BaSrMgP2 (space group Cmc21) / r2SCAN+rVV10 / Sr quadrupolar coupling constant CQ (absolute value): 36.9 MHz / frequency of the uppermost Sr NQR line: 6.15 MHz / electric field gradient (EFG) Vzz at magnesium nuclei: -0.89 ×10²¹ V/m² / EFG asymmetry parameter η at the Mg site: 0.64 / Mg quadrupolar coupling constant CQ (absolute value): 4.28 MHz / frequency of the uppermost Mg NQR line: 1.20 MHz
tetragonal IrNiPtTa (space group #119) / r²SCAN / Ni quadrupolar coupling constant CQ (absolute value): 14.0 MHz / frequency of the uppermost Ni NQR line: 7.02 MHz
monoclinic BiKO12P4 (space group #14) / r²SCAN / Bi quadrupolar coupling constant CQ (absolute value): 134 MHz / frequency of the uppermost Bi NQR line: 21.6 MHz
MnAlGeO5 (space group Pnnm) / r2SCAN+U / Al quadrupolar coupling constant CQ (absolute value): 3.20 MHz / frequency of the uppermost Al NQR line: 0.880 MHz / electric field gradient (EFG) Vzz at germanium nuclei: 6.96 ×10²¹ V/m² / EFG asymmetry parameter η at the Ge site: 0.24 / Ge quadrupolar coupling constant CQ (absolute value): 33.0 MHz / frequency of the uppermost Ge NQR line: 5.47 MHz
La3FeGa3Ge2 (space group P-62m) / r²SCAN / Ge quadrupolar coupling constant CQ (absolute value): 64.0 MHz / frequency of the uppermost Ge NQR line: 10.7 MHz
tetragonal CaMgSr2 (space group #99) / r²SCAN / Mg quadrupolar coupling constant CQ (absolute value): 0.642 MHz / frequency of the uppermost Mg NQR line: 0.193 MHz
monoclinic BaF7MgW (space group #14) / r2SCAN+U / Mg quadrupolar coupling constant CQ (absolute value): 5.05 MHz / frequency of the uppermost Mg NQR line: 1.48 MHz / electric field gradient (EFG) Vzz at tungsten nuclei: 4.89 ×10²¹ V/m² / EFG asymmetry parameter η at the W site: 0.76
Hf2ZrFe (space group Cmcm) / r²SCAN / Zr quadrupolar coupling constant CQ (absolute value): 29.1 MHz / frequency of the uppermost Zr NQR line: 8.34 MHz / electric field gradient (EFG) Vzz at iron nuclei: 5.01 ×10²¹ V/m² / EFG asymmetry parameter η at the Fe site: 0.14
orthorhombic C12H8INO2 (space group #43) / r2SCAN+rVV10 / N quadrupolar coupling constant CQ (absolute value): 1.21 MHz / frequency of the uppermost N NQR line: 0.964 MHz / electric field gradient (EFG) Vzz at iodine nuclei: 110 ×10²¹ V/m² / EFG asymmetry parameter η at the I site: 0.09 / I quadrupolar coupling constant CQ (absolute value): 1836 MHz / frequency of the uppermost I NQR line: 550 MHz
tetragonal Al2Ni5Ti (space group #139) / r²SCAN / Al quadrupolar coupling constant CQ (absolute value): 2.26 MHz / frequency of the uppermost Al NQR line: 0.677 MHz
NdPdScTe3 (space group P21/m) / r2SCAN+rVV10 / Sc quadrupolar coupling constant CQ (absolute value): 3.41 MHz / frequency of the uppermost Sc NQR line: 0.663 MHz
orthorhombic GaNbO4 (space group #30) / r²SCAN / Nb quadrupolar coupling constant CQ (absolute value): 99.1 MHz / frequency of the uppermost Nb NQR line: 16.4 MHz
ThNi2H2 (space group P6/mmm) / r²SCAN / Ni quadrupolar coupling constant CQ (absolute value): 13.2 MHz / frequency of the uppermost Ni NQR line: 6.59 MHz / electric field gradient (EFG) Vzz at hydrogen nuclei: 0.30 ×10²¹ V/m² / EFG asymmetry parameter η at the H site: 0.00 / H quadrupolar coupling constant CQ (absolute value): 0.021 MHz / frequency of the uppermost H NQR line: 0.016 MHz
monoclinic F4O2Tl2U (space group #12) / r2SCAN+rVV10 / O quadrupolar coupling constant CQ (absolute value): 0.883 MHz / frequency of the uppermost O NQR line: 0.262 MHz / electric field gradient (EFG) Vzz at fluorine nuclei: 3.99 ×10²¹ V/m² / EFG asymmetry parameter η at the F site: 0.96
BiMnPa2O8 (space group I-4) / r²SCAN / Mn quadrupolar coupling constant CQ (absolute value): 41.6 MHz / frequency of the uppermost Mn NQR line: 12.5 MHz
CsRbSnTeSe2 (space group C2/m) / r2SCAN+rVV10 / Rb quadrupolar coupling constant CQ (absolute value): 5.24 MHz / frequency of the uppermost Rb NQR line: 2.90 MHz / electric field gradient (EFG) Vzz at tin nuclei: -12.2 ×10²¹ V/m² / EFG asymmetry parameter η at the Sn site: 0.79 / electric field gradient (EFG) Vzz at tellurium nuclei: 61.2 ×10²¹ V/m² / EFG asymmetry parameter η at the Te site: 0.06
hexagonal CaHfMg14 (space group #187) / r²SCAN / Hf quadrupolar coupling constant CQ (absolute value): 541 MHz / frequency of the uppermost Hf NQR line: 116 MHz
LaRu2SiAs (space group I4mm) / r²SCAN / As quadrupolar coupling constant CQ (absolute value): 48.0 MHz / frequency of the uppermost As NQR line: 24.0 MHz
orthorhombic GePt5Zn2 (space group #55) / r²SCAN / Ge quadrupolar coupling constant CQ (absolute value): 41.5 MHz / frequency of the uppermost Ge NQR line: 6.86 MHz
rhombohedral CdCl8K3Na3 (space group #166) / r2SCAN+rVV10 / Na quadrupolar coupling constant CQ (absolute value): 0.677 MHz / frequency of the uppermost Na NQR line: 0.341 MHz / electric field gradient (EFG) Vzz at cadmium nuclei: 1.23 ×10²¹ V/m² / EFG asymmetry parameter η at the Cd site: 0.00
CaIn3 (space group P63/mmc) / r²SCAN / In quadrupolar coupling constant CQ (absolute value): 75.2 MHz / frequency of the uppermost In NQR line: 12.5 MHz
kroehnkite Na2Cu(SO4)2·2H2O / r2SCAN+U / Cu quadrupolar coupling constant CQ (absolute value): 102 MHz / frequency of the uppermost Cu NQR line: 51.2 MHz / electric field gradient (EFG) Vzz at sulfur nuclei: 1.90 ×10²¹ V/m² / EFG asymmetry parameter η at the S site: 0.34 / S quadrupolar coupling constant CQ (absolute value): 3.19 MHz / frequency of the uppermost S NQR line: 1.63 MHz
triclinic CuC10N2H6I4Cl2 (space group #2) / r2SCAN+rVV10 / N quadrupolar coupling constant CQ (absolute value): 2.55 MHz / frequency of the uppermost N NQR line: 2.04 MHz / electric field gradient (EFG) Vzz at chlorine nuclei: 12.8 ×10²¹ V/m² / EFG asymmetry parameter η at the Cl site: 0.52 / Cl quadrupolar coupling constant CQ (absolute value): 25.2 MHz / frequency of the uppermost Cl NQR line: 13.2 MHz
CuMnV4O12 (space group C2) / r2SCAN+U / Mn quadrupolar coupling constant CQ (absolute value): 44.0 MHz / frequency of the uppermost Mn NQR line: 13.0 MHz